{"compound": "Ba2Y(CO3)2F3", "space_group": "Pbcn", "system": "Mg on Y's site", "method": "DD-RSH-CAM", "remark": "further charges may be stable", "(0/−) CTL above the VBM [eV]": 2.84, "(0/−) CTL below the CBM [eV]": 7.29}
{"compound": "cubic Y2O3", "space_group": "Ia-3", "system": "Ca on Y's site next to Ge on Y's site", "method": "HSE06 hybrid DFT", "remark": "some electrons of Ca_Y–Ge_Y(-4) may be the host's own", "total magnetisation (charge state -4) [μ_B]": 0}
{"compound": "AgInSeS", "space_group": "Cc", "method": "r²SCAN+rVV10", "mean atomic volume [Å3/atom]": 26}
{"compound": "IrSn4", "space_group": "I4_1/acd", "system": "neutral vacant iridium site (Va_Ir), Ir-rich conditions", "method": "r2SCAN meta-GGA", "defect formation enthalpy ΔH_f [eV]": 2.2}